DFT results

Within HSE06, Al-site Mn in 2H-AlN (charge +1, spin 3/2, about Cs symmetry, nucleus: Al with 4 N at 1.87 to 1.93 Å, 3.15 Å from the atom with the most spin, mean of 2 alike) (remark: the isotropic part lacks core polarization) is found to have an isotropic hyperfine parameter a for ²⁷Al of 8.93 MHz and an axial part b of the aluminum-27 hyperfine interaction (A∥ = A_iso + 2b) of 0.92 MHz.
The N-Cu pair (N_O–Cu_i) in sapphire (Al2O3) (charge +1, spin 1/2, about C1 symmetry, nucleus: Al with 5 O at 1.87 to 1.98 Å and 1 N at 1.99 Å, 3.6 Å from the atom with the most spin) was studied in DD-PBE0 on HSE06 geometries (remark: the isotropic part lacks core polarization), where its isotropic hyperfine parameter a for ²⁷Al equals 15.5 MHz and its axial part b of the aluminum-27 hyperfine interaction (A∥ = A_iso + 2b) equals 1.84 MHz.